- Tb2MgZrO6 (space group P21/c): r2SCANh static ε_r 21.0
- L21 Pd₂ZrAl: r²SCAN mass density 8.30 g/cm^3, energy relative to the most stable decomposition products 27 meV per atom, atomization energy per atom 5.20 eV per atom, electronic density of states at the Fermi level N(E_F) 0.64 per eV per atom
- Ni₂Te (space group P3̄m1, trigonal), (0001) facet, sites: 2: the study of adsorption in the RPA (on RPBE's orbitals and structures) RPA site-preference energy of CO (top minus best other site) 0.67 eV
- Nb₈C₄Cl₇ (space group P3m1, trigonal): r2SCAN+rVV10 mass density 5.26 g/cm^3, atomization energy per atom 6.10 eV per atom, electronic density of states at the Fermi level N(E_F) 0.207 per eV per atom
- H6SiC2P2O6 (space group R-3): r2SCAN+rVV10 bulk modulus B_0 23 GPa
- Sc4P3 (space group R-3m), (01-18) surface: r²SCAN surface formation energy 0.87 J/m²
- ScZrW2MoC5 (space group Pmn21): r²SCAN mass density 9.91 g/cm^3, energy relative to the most stable decomposition products 20 meV per atom, atomization energy per atom 7.37 eV per atom, electronic density of states at the Fermi level N(E_F) 0.36 per eV per atom
- ZrVGe (space group P4/nmm, tetragonal): r²SCAN mass density 7.00 g/cm^3, atomization energy per atom 5.50 eV per atom, electronic density of states at the Fermi level N(E_F) 0.433 per eV per atom
- KBiO₃ (space group P6₃22, hexagonal): r2SCAN+rVV10 mean atomic volume 16.9 Å³/atom
- Zr₁₃Nb₆C₁₈O₂ (space group R3̄m, rhombohedral), (0001) facet, slab: large: r²SCAN E_ads(F) from r2SCAN 0.82 eV
- NaLiMgZn₂Sn₂S₈ (space group P4̄, tetragonal): HSE calculated E_gap 2.74 eV
- Ba₃MoO₆ (space group P2₁/c, monoclinic): r²SCAN bulk modulus B_0 103 GPa